zinc-blende BP / HSE06's gap, shifted by Allen-Heine-Cardona theory (r²SCAN) and a learned potential's expansion (of a structure that only it relaxed) / band gap at 300 K using r2SCAN phonons 1.85 eV